Computed values

r2SCAN meta-GGA predicts that NbHf$_3$CN$_3$ (#71) has a density of 12.23 g cm⁻³, a ⟨d$_{NN}$⟩ of 2.234 Å, a unit-cell edge length a of 4.498 Å, a b-axis length of 4.537 Å, a lattice parameter c of 9.080 Å and an average nearest-neighbor distance at the 6-coordinate Nb site of 2.279 Å.
r2SCAN meta-GGA predicts that Co3PtN (Pm-3m) has a density of 11.77 g cm⁻³, a ⟨d$_{NN}$⟩ of 2.052 Å, a unit-cell edge length a of 3.790 Å and an average nearest-neighbor distance at the 12-coordinate Pt site of 2.680 Å.
r2SCAN meta-GGA predicts that ZnCN2 (R-3m) has a density of 4.118 g cm⁻³, a ⟨d$_{NN}$⟩ of 1.465 Å, a unit-cell edge length a of 3.240 Å, a lattice parameter c of 14.03 Å and an average distance between Zn and its 6 nearest neighbours of 2.175 Å.
r2SCAN meta-GGA gives NbSiC$_2$ (#160) a density of 4.894 g cm⁻³, a ⟨d$_{NN}$⟩ of 1.960 Å, a unit-cell edge length a of 3.202 Å, a lattice parameter c of 16.62 Å and an average nearest-neighbor distance at the 4-coordinate Nb site of 2.083 Å.
DFT (PBEsol) gives KSeO2H (P21/m) a density of 3.017 g cm⁻³, a ⟨d$_{NN}$⟩ of 1.847 Å, a unit-cell edge length a of 4.012 Å, a b-axis length of 6.178 Å, a lattice parameter c of 6.842 Å and an angle between the a and c axes of the conventional cell of 101.3 degrees.
r2SCAN meta-GGA predicts that NiTa (#129) has a density of 13.96 g cm⁻³, a ⟨d$_{NN}$⟩ of 2.571 Å, a unit-cell edge length a of 3.139 Å, a lattice parameter c of 5.785 Å and an average nearest-neighbor distance at the 14-coordinate Ni site of 2.785 Å.
r2SCAN meta-GGA gives Al$_5$RhMoNb (#25) a density of 5.848 g cm⁻³, a ⟨d$_{NN}$⟩ of 2.647 Å, a unit-cell edge length a of 3.673 Å, a b-axis length of 3.791 Å, a lattice parameter c of 8.701 Å and an average nearest-neighbor distance at the 12-coordinate Rh site of 2.759 Å.
r2SCAN meta-GGA predicts that Sr4Mg2SbAs3 (Cm) has a density of 4.093 g cm⁻³, a ⟨d$_{NN}$⟩ of 2.876 Å, a unit-cell edge length a of 16.96 Å, a b-axis length of 4.506 Å, a lattice parameter c of 7.916 Å and an angle between the a and c axes of the conventional cell of 90.63 degrees.
DFT (PBEsol) predicts that Ir$_5$Co$_3$Nb$_4$ (#10) has a density of 14.48 g cm⁻³, a ⟨d$_{NN}$⟩ of 2.556 Å, a unit-cell edge length a of 4.845 Å, a b-axis length of 5.129 Å, a lattice parameter c of 6.970 Å and an angle between the a and c axes of the conventional cell of 91.65 degrees.
r2SCAN meta-GGA predicts that Hf2N2Se (P63/mmc) has a density of 10.32 g cm⁻³, a ⟨d$_{NN}$⟩ of 2.283 Å, a unit-cell edge length a of 3.616 Å, a lattice parameter c of 13.18 Å and an average nearest-neighbor distance at the 12-coordinate Se site of 3.047 Å.
DFT (PBEsol) predicts that Bi$_5$ZnBa$_4$ (#12) has a density of 7.611 g cm⁻³, a ⟨d$_{NN}$⟩ of 3.206 Å, a unit-cell edge length a of 8.885 Å, a b-axis length of 10.11 Å, a lattice parameter c of 9.045 Å and an angle between the a and c axes of the conventional cell of 116.9 degrees.
HSE06 hybrid DFT gives MoWS6 (P4/n) a density of 3.666 g cm⁻³, a ⟨d$_{NN}$⟩ of 2.137 Å, a unit-cell edge length a of 5.758 Å, a lattice parameter c of 12.90 Å and a mean radius of the first coordination shell around the sulfur site of 2.226 Å.
r2SCAN meta-GGA predicts that LuTe (P4/nmm) has a density of 9.192 g cm⁻³, a ⟨d$_{NN}$⟩ of 3.008 Å, a unit-cell edge length a of 4.119 Å, a lattice parameter c of 6.444 Å and an average nearest-neighbor distance at the 10-coordinate Lu site of 3.324 Å.
HSE06 hybrid DFT predicts that orthorhombic CuAgGa4As2Te4 (C222, #21) has a density of 5.692 g cm⁻³, a ⟨d$_{NN}$⟩ of 2.559 Å, a unit-cell edge length a of 5.929 Å, a b-axis length of 18.43 Å, a lattice parameter c of 5.930 Å and an average distance between Cu and its 4 nearest neighbours of 2.595 Å.
DFT (PBEsol) predicts that Sn$_7$Se$_2$Te$_5$ (#12) has a density of 6.498 g cm⁻³, a ⟨d$_{NN}$⟩ of 3.048 Å, a unit-cell edge length a of 14.56 Å, a b-axis length of 4.384 Å, a lattice parameter c of 13.10 Å and an angle between the a and c axes of the conventional cell of 96.16 degrees.
r2SCAN meta-GGA predicts that ordered Ca$_5$Mg$_{0.5}$Cd$_{0.5}$ (#139) has a density of 1.927 g cm⁻³, a ⟨d$_{NN}$⟩ of 3.643 Å, a unit-cell edge length a of 5.599 Å, a lattice parameter c of 29.55 Å, an average distance between Mg and its 8 nearest neighbours of 3.364 Å and an average distance between Cd and its 8 nearest neighbours of 3.364 Å.